{"formula": "OH/H-terminated Si(100)-(2×1) (one of each per dimer, all OH on the same side of the dimer row)", "case": "reaction O-H* + InMe3 → O-InMe2* + CH4 (first ligand exchange), computational cell spanning 1.18 nm^2", "xc": "transition-state theory on HSE06-D3(BJ)//r²SCAN+rVV10 with a CCSD(T) cluster correction", "remark": "r2SCAN+rVV10 missed its lab check on barriers", "lg(r/s⁻¹) per vacant site for reaction from the gas phase at 100 °C and 1 Torr": 3.3, "lg(r/s⁻¹) per vacant site for reaction from the gas phase at 200 °C and 1 Torr": 2.8, "lg(r/s⁻¹) per vacant site for reaction from the gas phase at 300 °C and 1 Torr": 2.4, "lg(r/s⁻¹) per vacant site for reaction from the gas phase at 400 °C and 1 Torr": 2.2, "log10(k_f/s⁻¹) at 100 °C starting from the adsorbed pre-reaction complex": 4.6, "log10(k_f/s⁻¹) at 200 °C starting from the adsorbed pre-reaction complex": 6.6}
{"formula": "SiO2(101) surface (α-cristobalite) bearing 4.9 OH/nm² as single silanols", "case": "reaction O-SiH2(NHtBu)* + NH3 → O-SiH2(NH2)* + tBuNH2 (co-reactant's ligand exchange; following O-H* + SiH2(NHtBu)2 → O-SiH2(NHtBu)* + tBuNH2; the grafted Si is bonded to one O of the surface), 1.63 nm² simulation cell", "xc": "transition-state theory on RPBE//r²SCAN+rVV10", "remark": "r2SCAN+rVV10 missed its lab check on barriers; a higher saddle may lie on the way; a lower path may exist; the products lie above the transition state", "log rate (base 10, s⁻¹ per free site) with the gas at 1 Torr as the initial state, at 100 °C": -11.4, "log rate (base 10, s⁻¹ per free site) with the gas at 1 Torr as the initial state, at 200 °C": -8.8, "log rate (base 10, s⁻¹ per free site) with the gas at 1 Torr as the initial state, at 300 °C": -7.1, "log rate (base 10, s⁻¹ per free site) with the gas at 1 Torr as the initial state, at 400 °C": -5.8, "lg(k/s⁻¹), adsorbed state → TS, at 100 °C": -4.4, "lg(k/s⁻¹), adsorbed state → TS, at 200 °C": -1.1}